Calculated properties

1. TiO₂ [#33]: DFT (PBEsol) lowest zone-centre optic mode frequency (negative when imaginary) 22.75 cm⁻¹, mean high-frequency relative permittivity 3.207, direction-averaged n(0) 1.791; vs experimental value: TiO2 (anatase, I41/amd): refractive index 2.49 (at 589 nm, bulk); TiO2 (rutile, P42/mnm): electronic permittivity 7.37 (weighted mean over directions)
2. Ca₃SSe₂ [#164], external pressure of 2 GPa: DFT (r2SCAN) lowest zone-centre optic mode frequency (negative when imaginary) 105.1 cm⁻¹, average lattice thermal conductivity at 300 K 11.02 W m-1 K-1, phonon thermal conductivity perpendicular to the c-axis at 300 K 11.46 W m-1 K-1, lattice thermal conductivity parallel to c (300 K) 10.14 W m-1 K-1, isotropic average of the lattice thermal conductivity tensor at 300 K in the absence of isotopic disorder 11.74 W m-1 K-1
3. ZnCoBa₂O₂Se₂ [#156], constrained to the Sr₂CoZnO₂Se₂ lattice: SevenNet-0 (machine-learned potential) lowest zone-centre optic mode frequency (negative when imaginary) 50.79 cm⁻¹
4. TiZrNSe [#187]: DFT (PBEsol) lowest zone-centre optic mode frequency (negative when imaginary) 110.0 cm⁻¹, phonon resistivity ρph perpendicular to c at T = 300 K 20.80 μΩ cm, phonon resistivity ρph parallel to c at T = 300 K 34.02 μΩ cm, total EPC strength λ 0.453, electron mean free path at 300 K 5.912 nm
5. TiGe2O6 [P-31m]: WC lowest zone-centre optic mode frequency (negative when imaginary) 144.1 cm⁻¹
6. AlCu₂Mo₃ [#123]: DFT (PBEsol) lowest zone-centre optic mode frequency (negative when imaginary) 91.35 cm⁻¹, phonon resistivity ρph perpendicular to c at T = 300 K 14.16 μΩ cm, phonon resistivity ρph parallel to c at T = 300 K 54.82 μΩ cm, total EPC strength λ 0.493, electron mean free path at 300 K 6.351 nm
7. MoTa₃Hf₂C₆ [#164]: SevenNet-l3i5 (machine-learned potential) lowest zone-centre optic mode frequency (negative when imaginary) 65.72 cm⁻¹
8. Pb₃CdSe₃Te [#160]: HISS lowest zone-centre optic mode frequency (negative when imaginary) 36.55 cm⁻¹
9. BiSbAs₂ [#160], under uniaxial strain of +1% in the [1-100] direction: DFT (LDA) lowest zone-centre optic mode frequency (negative when imaginary) 50.49 cm⁻¹
10. CaF2-type CoSi₂, +6.75% [110]/[001] shear strain: PET-OMat-S (machine-learned potential) lowest zone-centre optic mode frequency (negative when imaginary) 301.3 cm⁻¹
11. La₃H₃I₂ClBr₃ [#8]: PET-OMat-S+D3(BJ) (machine-learned potential) lowest zone-centre optic mode frequency (negative when imaginary) 56.45 cm⁻¹
12. MnV₂ [#139], -1.5% isotropic strain within the (110) plane: hybrid DFT (HSE06) lowest zone-centre optic mode frequency (negative when imaginary) 244.3 cm⁻¹
13. PdSe₂F [#20], under uniaxial strain of +3% in the [100] direction: DFT (PBEsol) lowest zone-centre optic mode frequency (negative when imaginary) 57.83 cm⁻¹
14. FeAu7 [Fm-3m]: DFT (r2SCAN) (remark: not the ground state) lowest zone-centre optic mode frequency (negative when imaginary) 34.70 cm⁻¹
15. rhombohedral KNbO3 [R3m], +3% uniaxial strain along [11-20]: DFT (PBEsol) lowest zone-centre optic mode frequency (negative when imaginary) 127.3 cm⁻¹, average lattice thermal conductivity at 300 K 7.859 W m-1 K-1, isotropic average of the lattice thermal conductivity tensor at 300 K in the absence of isotopic disorder 7.897 W m-1 K-1; vs experimental value: unstrained KNbO3 (orthorhombic, Amm2): thermal conductivity 4 W/(m K)
16. Al₂Ga₂N₃As [#156], external pressure of 5 GPa: DFT (PBEsol) lowest zone-centre optic mode frequency (negative when imaginary) 35.05 cm⁻¹
17. AlGaIn₂Sb₄ [#115]: PET-OMat-S+D3(BJ) (machine-learned potential) lowest zone-centre optic mode frequency (negative when imaginary) 34.74 cm⁻¹, average lattice thermal conductivity at 300 K 9.427 W m-1 K-1, phonon thermal conductivity perpendicular to the c-axis at 300 K 9.867 W m-1 K-1, lattice thermal conductivity parallel to c (300 K) 8.547 W m-1 K-1, isotropic average of the lattice thermal conductivity tensor at 300 K in the absence of isotopic disorder 9.491 W m-1 K-1
18. ScYCTe [#164]: PET-MAD-S 1.6 (machine-learned potential) lowest zone-centre optic mode frequency (negative when imaginary) 80.61 cm⁻¹
19. Cd₄S₂SeTe [#160], under uniaxial strain of +1.5% in the [1-100] direction: DFT (r2SCAN) lowest zone-centre optic mode frequency (negative when imaginary) 24.17 cm⁻¹
20. purple plague (Al₂Au): DFT (PBEsol) lowest zone-centre optic mode frequency (negative when imaginary) 230.4 cm⁻¹
21. Zn₂Pd₂Sc [#164]: DFT (PBEsol) lowest zone-centre optic mode frequency (negative when imaginary) 90.85 cm⁻¹
22. BiSr₄Te₂Br [#139]: DFT (PBEsol) lowest zone-centre optic mode frequency (negative when imaginary) 43.71 cm⁻¹
23. Sn₂AlCuO₆ [#146], external pressure of 16 GPa: DFT (r2SCAN) lowest zone-centre optic mode frequency (negative when imaginary) 109.7 cm⁻¹
24. GaZnCo₆Ge₄ [#191]: PET-OMat-S (machine-learned potential) lowest zone-centre optic mode frequency (negative when imaginary) 82.62 cm⁻¹
25. PTeS [#12]: DFT (PBEsol) lowest zone-centre optic mode frequency (negative when imaginary) -70.23 cm⁻¹
26. Al₄SrS₇ [#15], under uniaxial strain of +1% in the [010] direction: DFT (PBEsol) lowest zone-centre optic mode frequency (negative when imaginary) 25.18 cm⁻¹, mean high-frequency relative permittivity 4.630, direction-averaged n(0) 2.152
27. In₄Se₅S [#6], constrained to the Sc₄Se₅S lattice: DFT (r2SCAN) lowest zone-centre optic mode frequency (negative when imaginary) 29.09 cm⁻¹
28. Ti₃S₂Te₄ [#156], external pressure of 6 GPa: r²SCAN+rVV10 lowest zone-centre optic mode frequency (negative when imaginary) 35.40 cm⁻¹
29. InGa2AlSb2As2 [Cm]: SevenNet-0 (machine-learned potential) lowest zone-centre optic mode frequency (negative when imaginary) 53.38 cm⁻¹
30. Pd2Ga3 [P-3m1]: HSE03 lowest zone-centre optic mode frequency (negative when imaginary) 96.36 cm⁻¹
31. Pt₃Ti₂ [#12]: hybrid DFT (HSE06) lowest zone-centre optic mode frequency (negative when imaginary) 86.32 cm⁻¹
32. Bi₂ZrHfS₂ [#44]: DFT (r2SCAN) lowest zone-centre optic mode frequency (negative when imaginary) -101.5 cm⁻¹